Calculated properties

compound & space group & functional & remark & net magnetic moment [μB per atom] \\
\hline
α-GaO(OH) & Pnma & r2SCAN & - & 0.0 \\
K$_{3}$NaSn & I$\bar{4}$3m & r2SCAN & - & 0.0 \\
Cu$_{5}$CdSn$_{2}$Te$_{4}$Se$_{4}$ & P$\bar{4}$2m & PBEsol & - & 0.0 \\
La$_{2}$Sc$_{3}$O$_{7}$ & C2/m & r2SCAN & - & 0.0 \\
Sr$_{3}$MoO$_{5}$ & P4/mmm & r²SCAN+rVV10 & - & 0.0 \\
Co$_{2}$Sn$_{5}$ & C2/c & r2SCAN & - & 0.0 \\
CdPtO$_{3}$ & Cmcm & HSE06 & - & 0.0 \\
Na$_{2}$Zn$_{4}$W$_{4}$SiO$_{16}$F$_{6}$ & C2/m & HSEsol & - & 0.0 \\
NH$_{4}$AlGeO$_{4}$ & Cc & r2SCAN & - & 0.0 \\
SrCu$_{9}$Ge$_{4}$ & I4/mcm & r2SCAN & - & 0.0 \\
Ti$_{5}$C$_{4}$O & I4/m & r2SCAN & - & 0.0 \\
Rb$_{3}$LiAg$_{2}$Si$_{3}$Te$_{9}$ & P2$_{1}$3 & r²SCAN+rVV10 & - & 0.0 \\
Sr7LaBi6Br2 & P4/mmm & r²SCAN+rVV10 & - & 0.0 \\
Ni$_{2}$Cu$_{4}$Ga$_{6}$Al$_{3}$ & P4/mmm & r2SCAN & - & 0.0 \\
NO2F & Fmm2 & r²SCAN+rVV10 & - & 0.0 \\
LiPd2Ga & P63/mmc & r2SCAN & - & 0.0 \\
Ti$_{6}$Ru$_{5}$OsP$_{6}$ & Amm2 & r²SCAN+rVV10 & - & 0.0 \\
(NH4)2K10LiZn6RhF28 & P1 & r²SCAN+rVV10 & - & 0.0 \\
ScGaTi$_{2}$NbSbO$_{12}$ & Cm & r2SCAN & - & 0.0 \\
KPo$_{4}$Te$_{3}$ & R$\bar{3}$m & r²SCAN+rVV10 & the magnetic order is undecided & 0.1 \\
LaOF & F$\bar{4}$3m & r2SCAN & - & 0.0 \\
HgW$_{6}$O$_{18}$ & P6 & HSE06 & - & 0.0 \\
MgCdSb4 & C2 & r²SCAN+rVV10 & - & 0.0 \\
Bi$_{10}$Mo$_{3}$O$_{24}$ & C2 & HSE06 & - & 0.0 \\